DFT results

| Compound | Space group | Functional | Result |
|---|---|---|---|
| BaFe4B4 | P42/n | r2SCAN | Ba 5p electron count per atom (filled states) 5.9; occupied Ba 5p band center relative to the Fermi level -12.52 eV; Fe 3d electron count per atom (filled states) 6.7; occupied Fe 3d band center relative to the Fermi level -2.60 eV; B 2p electron count per atom (filled states) 2.8; occupied B 2p band center relative to the Fermi level -3.60 eV |
| AgLa2Ni3Sn4 | P-4m2 | r2SCAN | Ag 4d electron count per atom (filled states) 9.7; occupied Ag 4d band center relative to the Fermi level -5.40 eV; Sn 5s electron count per atom (filled states) 1.4; occupied Sn 5s band center relative to the Fermi level -7.67 eV; Sn 5p electron count per atom (filled states) 2.9; occupied Sn 5p band center relative to the Fermi level -2.79 eV |